Computed values

| crystal | space group | system | theory | remark | result |
|---|---|---|---|---|---|
| α-Al2O3 | R-3c | Mg on Al's site next to Zr on Al's site, charge -1, spin 1/2, about C1 symmetry, nucleus: Zr with 6 O at 1.97 to 2.21 Å, part of the defect and with the most spin | PBEsol on HSE06 geometries | not checked against measurements | CQ(⁹¹Zr) -43.9 MHz |
| non-crystalline SiO2 bearing 4.1 surface OH groups per nm² | - | reaction (O)2GaMe* + H2O → (O)2Ga(OH)* + CH4 (co-reactant's ligand exchange; following O-H* + GaMe3 → O-GaMe2* + CH4 and then O-H* + O-GaMe2* → (O)2GaMe* + CH4; the grafted Ga is bonded to two O of the surface), cell area 1.45 nm² | transition-state theory on HSE06-D3(BJ)//r2SCAN+rVV10 with a CCSD(T) cluster correction | r2SCAN+rVV10 missed its lab check on barriers; one patch of a glass that a learned potential made | log10 of the rate constant (s⁻¹) for reaction from the adsorbed state at 400 °C -0.2 |
| amorphous ZnSnO3 | - | reaction Sn-O + NH3 → Sn-NH2 + H-O of one molecule with one Sn-O bond, at one 2.06 Å bond picked as typical, with the attacked Sn bonded to 6 O, and the leaving O to 2 Zn and 2 Sn at angles of 91°, 98° and 104° to the bond | PBE0-D3(BJ) on r2SCAN+rVV10 geometries | the same calculation in r2SCAN+rVV10 missed its lab check on reaction energies; a learned potential made the glass; other bonds change too; the search is unsure in glasses with a metal; the attacked bond doesn't fully break; includes a lasting rearrangement of the glass | energy of reaction from the separated gas molecule and glass, negative when energetically favored 1.38 eV |
| GaMe3 adsorbed on zinc-blende ZnS(110), with one H2S for each top Zn, a third of them split into SH and H | - | undissociated, 0.82 molecules/nm² | rev-vdW-DF2//r2SCAN+rVV10 | not checked against measurements | E_slab+ads − E_slab − E_ads,free -0.66 eV |
| Pt(CH2)(CH3)(CO)2 + HCl abstraction channel of the gas-phase Cl + Pt(CH3)2(CO)2 reaction | - | - | ωB97X-D3(BJ) | - | first product's Hirshfeld charge on platinum 0.25 e; new Cl–H bond length in the second product 1.28 Å; Mayer bond order of the new Cl-H bond in the second product 0.99; charge on the chlorine centre in the second product by Hirshfeld partitioning -0.13 e |
| a-InGaZnO4 (cooling rate 3 K/ps) | - | nearest metal to an H on metal at an O vacancy holding one H (charge -1; with two electrons trapped on metals) | LAK ΔSCF on r2SCAN geometries | not checked against measurements; a learned potential made the glass; without the cell's charged background, about 0.2 eV higher per unit of positive charge; some sites may ionize in a larger cell; some sites include a lasting rearrangement of the glass; most sites are probably less stable than at charge +1 | site-averaged Zn 2p CLS (14 Zn sites, site BE minus mean Zn BE in the defect-free film) 0.02 eV; ΔEB(Zn 2p) relative to the Zn average in the defect-free film (minimum of 14 Zn sites) -0.43 eV; XPS binding-energy shift of Zn 2p from the zinc average in the defect-free film (highest value among 14 sites where the probed atom is Zn) 0.29 eV; Zn 2p XPS binding energy shift from the zinc average of the defect-free film, mean of the 11 sites coordinated to 3 O and 1 H 0.07 eV; Zn 2p XPS binding energy shift from the zinc average of the defect-free film, mean of the 3 sites coordinated to 4 O and 1 H -0.18 eV |
| non-crystalline In–Ga–Zn oxide with [In]:[Ga]:[Zn] = 1:3:6 | - | In atom (bonded to 6 O; 3.37 Å from the defect) at interstitial H (charge +1; as a hydroxyl; nearest metals Ga at 2.4 Å, Ga at 2.5 Å, Zn at 2.8 Å, In at 3.4 Å and Zn at 3.5 Å) | r²SCAN | not checked against measurements; a learned potential made the glass; without the cell's charged background, about 0.2 eV higher per unit of positive charge; with the core hole its sign may differ | In 1s binding energy shift in the initial-state approximation, relative to the In mean in the pristine film -0.18 eV; initial-state In 1s core-level binding energy shift relative to the same atom in the defect-free structure 0.10 eV |
| the gas-phase protolysis InFI2 + HI → InI3 + HF | - | - | PW6B95-D3(BJ)//ωB97X-D3(BJ) | - | ΔH of reaction at 298 K -83.1 kJ mol⁻¹ |
| β-Si3N4 | P63/m | Hf on Si's site next to Si on N's site, charge 0, spin 1/2, on the N site with 3 Si at a mean 1.74 Å, about C1 symmetry, nucleus: Si with 1 N at 2.03 Å and 2 Si at 2.34 to 2.35 Å, part of the defect and with the most spin | HSE | the isotropic part lacks core polarization | ²⁹Si Fermi contact term -94.1 MHz; anisotropic part b of the silicon-29 hyperfine interaction (where A∥ = a + 2b) -57.9 MHz |
| P_Mo substitutional defect at the coincidence-site interface of tetragonal-phase MoSi2(110) and N-terminated TiN(111) | - | solute on the most open Mo site, one per 0.71 nm², 4:9 cell match, 0.1° rotation, TiN strain 0.9% and 0.6% | r²SCAN | not checked against measurements; an idealized interface, with no sites tried inside the TiN | ΔE_seg from a substitutional site in bulk MoSi2 (negative = attractive) -2.15 eV |
| hydroxylated m-HfO2(-111) surface (OH coverage: 2.3 nm⁻² terminal, 2.3 nm⁻² bridging) | - | band of the Hf-Cl stretch of Cl bonded to Hf (2 modes per cell) at the reacting site after the step O-HfCl3* + H2O → O-HfCl2(OH)* + HCl (earlier: HfCl4 binds at O-H and loses Cl as HCl), 1.3 nm² surface cell | r2SCAN+rVV10 | not checked against measurements; the product may have lower forms; less sure, as it couples to atoms that were held | surface-normal component of the infrared intensity per cell 35 km/mol |
| monoclinic (P21/c) HfO2 with Sr on 3.12% of the cation sites and Ta on 6.25% of the cation sites | - | stress-free, one quasi-random Hf29Ta2SrO64 cell | HSE | not checked against measurements | shortest lattice parameter of the pseudocubic cell 5.135 Å; intermediate pseudocubic lattice parameter 5.183 Å; longest pseudocubic lattice parameter 5.308 Å |
| gas-phase protolysis TaH3Cp2 + CH3CH2OH → TaH2(CH3CH2O)Cp2 + H2 | - | - | ωB97X-D3(BJ) | - | entropy of the singlet transition state relative to the separated reactants at 298 K and 1 bar -171.7 J/(mol K); ΔE_ZPE (singlet TS minus separated reactants) -4.4 kJ mol⁻¹ |
| F occupying the oxygen site in amorphous 3:1:1 In-Ga-Zn oxide | - | EF = EC, relative to ½F2 and ½O2, O site with In neighbors at 2.10, 2.18, 2.23 and 2.40 Å in the pristine host | HSE | a learned potential made the glass; not checked against measurements; one site in one model; includes a lasting rearrangement of the glass | E_f (q = +1) -1.11 eV |
| CH2NHC adsorbed on the Co/Si termination of CoSi2(110) | - | - | rev-vdW-DF2 | - | shortest C–Si bond length between adsorbate and surface 1.85 Å; shortest C–Co bond length between adsorbate and surface 1.86 Å; longest carbon-nitrogen bond length in the adsorbate 1.47 Å; intra-adsorbate N–H bond length 1.03 Å; intra-adsorbate C–H bond length 1.10 Å |
| OsAl | Pm-3m | free-standing 1.91 nm thick (110) film, 9 atomic layers | RPBE on rescaled r2SCAN geometries | - | N(EF) 0.827 states/(eV atom) |
| MFM capacitor at V = 0 (film: Pca21 Hf0.5Zr0.5O2 (001), both electrodes: Mo (110)) | - | 8 cation planes thick, ordered alloy, bcc Mo strained to fit the film, abrupt single-domain model, polarization counted from cubic fluorite, with Mo in place of all the outermost cations and 1 O added for each outermost cation at its top interface | PBEsol on r2SCAN+rVV10 geometries | not checked against measurements; sensitive to spin; such voltages were far off in lab checks, mostly with the wrong sign | built-in voltage (ΦBn,top − ΦBn,bottom)/q at D = 0 0.96 V |
| InAl3As4 | P-43m | Ni on Al's site, an ordered alloy | HSE | this method missed its lab check on levels | full width at half maximum of the emission band at 300 K for hole capture at charge -2 0.23 eV |
| clean gold (111) surface | - | ordered monolayer of the alkyne C8H6 (R-C≡CH → RCC* + ½ H2, R = phenyl), packing density 3.92 molecules/nm², 2 per supercell | optB88-vdW on rev-vdW-DF2 geometries | this kind of calculation missed its lab check; such changes were mostly too negative; noisy by about 0.05 eV; without the herringbone reconstruction | work function change upon coating -1.75 eV |
| h-boron nitride | - | O–C defect pair (O_{N}–C_{B}), at the measured lattice, charge 0, Cs symmetry, atom: the defect's C, with 2 N as neighbours | r²SCAN | - | highest single-atom vibrational wavenumber with all other atoms frozen 894 cm^-1; middle principal Einstein frequency of the atom with the rest of the lattice held fixed 852 cm^-1; Einstein wavenumber along the softest principal axis (all other atoms fixed) 575 cm^-1 |
| interstitial H near the interface of Al2O3 on cation-terminated In0.5Ga0.5As(001) | - | 0.1 Å into the amorphous Al2O3 from interface 1, the upper cation-terminated (001) face of In0.5Ga0.5As against Al2O3, bonded to 1 O at charge +1, bonded to 1 O at charge -1 | r²SCAN | one site in one model; the H stays a proton, with its electrons on the stack's own atoms; the same calculation in HSE06 missed its lab check | effective U for charge state 0 -0.36 eV |
| organosilicate glass (SiCOH) with CH2 as a quarter of its bridges (modelled as Si32C16O48H32) | - | reaction Si-O + CH3OH → Si-OCH3 + H-O of one molecule with one Si-O bond, at one 1.62 Å bond picked as typical, with the attacked Si bonded to 3 O and 1 C, and the leaving O to 2 Si at an angle of 143° to the bond | r2SCAN+rVV10 | this method missed its lab check on reaction energies; the glass is a bond-switching model; other bonds change too | reaction Gibbs energy at 25 °C and 1 bar partial pressure of each gas 1.72 eV; reaction Gibbs energy at 400 °C and 1 bar partial pressure of each gas 2.45 eV; reaction Gibbs energy at 900 °C and 1 bar partial pressure of each gas 3.36 eV |
| ordered PbZr0.5Ti0.5O3 | R3m | interstitial Mn (Mn_{i}), growth conditions chosen to minimise the dopant's formation energy, Mn chemical potential -1.7 eV referenced to the element | r2SCAN with HSE06 band edges | a lower state may be missing; not checked against measurements | defect formation energy of the +6 charge state for EF at the valence band edge -5.75 eV; defect formation energy of the +5 charge state for EF at the valence band edge -5.99 eV; defect formation energy of the +4 charge state for EF at the valence band edge -5.78 eV; defect formation energy of the +3 charge state for EF at the valence band edge -4.99 eV; defect formation energy of the +2 charge state for EF at the valence band edge -2.47 eV; defect formation energy of the +1 charge state for EF at the valence band edge 0.71 eV |
| amorphous oxide of In and Ga in the atomic ratio 1:5 | - | Ga atom (neighbours O at 1.80, 1.83 and 1.85 Å; H at 1.71 Å; nearest metal Ga at 3.04 Å; 1.71 Å from the defect) at an O vacancy holding two H (charge +2; as one H on metal and a hydroxyl; the missing O was bonded to 3 Ga; nearest metals Ga at 1.9 Å, Ga at 1.9 Å, Ga at 3.1 Å, Ga at 3.8 Å and Ga at 3.9 Å) | r²SCAN | such values missed their lab check; a learned potential made the glass | ⁷¹Ga quadrupole coupling constant (C_Q) 20.0 MHz; η (EFG) 0.56 |
| Ge(100)-(2×1) passivated with one F per dimer atom (two per dimer) | - | etch step (*Ge)2GeF2 + Br(g) → (*Ge)GeBrF2 + *Ge• (Br• breaking the Ge-Ge back bond; once the site has reacted with 1 F2), 1.28 nm² supercell | r2SCAN+rVV10 | a structure isn't fully relaxed; its electronic state is in doubt | length of the newly formed Ge-Br bond in the product 2.27 Å |
| non-crystalline In–Ga–Zn oxide with [In]:[Ga]:[Zn] = 1:4:1 | - | O atom (bonded to 1 In and 2 Ga; 3.71 Å from the defect) at interstitial H (charge +1; as a hydroxyl; nearest metals Ga at 2.4 Å, Ga at 2.4 Å, Zn at 2.4 Å, Ga at 2.8 Å and Zn at 3.1 Å) | HSE06 on r2SCAN geometries | such values missed their lab check; a learned potential made the glass | ¹⁷O quadrupolar coupling constant C_Q 5.94 MHz |
| Pbcn GeO2 (001) slab model (α-PbO2 prototype, 6 cation layers, no substrate) | - | 4.3 × 5.3 × 4.8 Å cell setting, 2×1 lateral supercell, uptake of 2 H2O per 46 Å² of each surface | r2SCAN+rVV10 | not checked against measurements | average Bader charge on the cations of cation plane 1, counting inwards from the surface (mean of the two sides) 2.52 e; average Bader charge on the cations of cation plane 2, counting inwards from the surface (mean of the two sides) 2.58 e; average Bader charge on the cations of cation plane 3, counting inwards from the surface (mean of the two sides) 2.58 e |
| indium(III) nitride | - | Ba-for-In substitution (Ba_{In}) | r²SCAN | - | number of unpaired electrons (q = 0) 1; m_loc(Ba), q = 0, PAW-sphere projection 0.04 μB |
| diffusion of the interstitial N in bulk C11b WSi2 | - | - | r²SCAN | not checked against measurements | migration activation energy 0.89 eV |
| ordered Hf0.5Zr0.5O2 | Pc | Mn-for-Hf substitution (Mn_{Hf}), polar orthorhombic phase, Hf and Zr in alternate (001) planes, charge -1, spin 2, about C1 symmetry, nucleus: Hf with 7 O at 2.04 to 2.28 Å, 3.69 Å from the atom with the most spin, mean of 2 alike | DD-PBE0 on HSE06 geometries | hardly checked against measurements for such a metal; the isotropic part lacks core polarization | isotropic hyperfine coupling constant of ¹⁷⁷Hf 0.64 MHz; ¹⁷⁷Hf dipolar HFC A_dip (A∥ = A_iso + 2A_dip) 0.12 MHz |
| saturated GaN(10-10) with one Ga–NH2 bond per topmost Ga and one N–H bond per topmost N | - | band of the wag of NH2 bonded to Ga (one mode per cell) at the reacting site after the step N-H* + SiMe3(NMe2) → N-SiMe3* + HNMe2, 1.0 nm² surface cell | r2SCAN+rVV10 | the product may have lower forms | band position (harmonic approximation) 709 cm^-1; harmonic frequency ω of the deuterated analog (D for H) 529 cm^-1 |
| monoclinic zirconium dioxide | - | Ge–C defect pair (Ge_{Zr}–C_{O}), charge +1, spin 1/2, on the O site with 4 Zr at a mean 2.21 Å, about C1 symmetry, nucleus: C with 1 O at 1.41 Å, 1 Ge at 1.90 Å and 2 Zr at 2.33 to 2.72 Å, part of the defect and with the most spin | HSE | this charge is never the stable one | A(¹³C) principal value (smallest in magnitude) 30.7 MHz; A(¹³C) principal value (second largest in magnitude) 35.9 MHz; principal ¹³C hyperfine coupling constant of largest magnitude 237 MHz; core-polarization contribution to the ¹³C isotropic hyperfine coupling constant -78.8 MHz |